| formula | space group | theory | free-ion μ_eff of the f ion at 300 K [μ_B] |
|---|---|---|---|
| Tm2Zn17 | R-3m | the free ion's multiplets | 7.6 |
| orthorhombic Eu3Rh8B6 | Fmmm | the free ion's multiplets | 7.9 |
| tetragonal Ho2MgSi2 | P4/mbm | the free ion's multiplets | 10.5 |
| cubic europium hexaboride (EuB6) | Pm-3m | the free ion's multiplets | 7.9 |
| DyHS | P-6m2 | the free ion's multiplets | 10.6 |
| hexagonal YbAgSn | P-6m2 | the free ion's multiplets | 0.00 |
| Yb2P | R-3m | the free ion's multiplets | 0.00 |
| rock-salt dysprosium monoarsenide | - | the free ion's multiplets | 10.6 |
| Nd3HfSb5 | P63/mcm | the free ion's multiplets | 3.7 |
| rhombohedral LiSmS2 | R-3m | the free ion's multiplets | 1.6 |
| EuSnCl4 | P4/mmm | the free ion's multiplets | 7.9 |